First-principles data

AM05 predicts that the (100) surface of CrTaO4 (Cmmm) (9.7 Å film) has an E_vac − E_F of 4.68 eV. r2SCAN gives the (10-10) surface of indium aluminum arsenide (InAlAs2) (P-3m1, #164) (film 10.0 angstroms in thickness) an E_vac − E_F of 5.28 eV. PBEsol gives fcc nickel monohydride (001) (film 11.0 angstroms in thickness) an E_vac − E_F of 4.93 eV. PBEsol gives a sheet of 1T-TiSSe (P3m1) (5 layers) an E_vac − E_F of 5.56 eV. PBE gives the (11-20) surface of WMo2CrN4 (P-3m1) (5.6 Å film) (remark: doubtful) an E_vac − E_F of 4.22 eV. WC gives the (110) surface of IrSn4 (Ccce) (8.4 Å film) an E_vac − E_F of 4.23 eV. PBEsol gives the (10-10) surface of PdNi intermetallic (R-3m, #166) (film 6.1 angstroms in thickness) an E_vac − E_F of 5.04 eV. RPBE gives the (001) surface of Sr (Fm-3m) (12.0 Å film) an E_vac − E_F of 2.42 eV. When Sr (Fm-3m) is measured, the work function is 2.7 eV (approximate value, photoelectric). PBE predicts that a neutral manganese vacancy defect in a sheet of manganese thiophosphate (30-atom supercell) (remark: not the ground state) has an E_vac − E_F of 5.53 eV. PBEsol gives the (010) surface of palladium platinum germanide (Pd5PtGe3) (Amm2, #38) (film 5.8 angstroms in thickness) an E_vac − E_F of 4.71 eV. r2SCAN gives the (100) surface of LaRhSi3 (I4mm) (8.5 Å film) an E_vac − E_F of 3.98 eV. r2SCAN predicts that the (010) surface of scandium platinum silicide (Sc2Pt3Si2) (Pbam, #55) (film 4.3 angstroms in thickness) has an E_vac − E_F of 3.83 eV. PBE gives an ultrathin sheet of CoC2N2S2 (C2/m, #12) (2 ML) an E_vac − E_F of 4.70 eV. PBE gives manganese aluminium boride MAB phase (100) (Cmmm, #65) (film 7.2 angstroms in thickness) an E_vac − E_F of 4.48 eV. PBEsol gives the (010) surface of TiTaMo2 intermetallic (Imm2, #44) (film 4.4 angstroms in thickness) an E_vac − E_F of 4.50 eV. PBE gives the (10-11) surface of hcp Cu (P63/mmc) (5.9 Å film) an E_vac − E_F of 4.65 eV. Experiment gives Cu (Fm-3m) a work function of 4.7 eV (approximate value, photoelectric).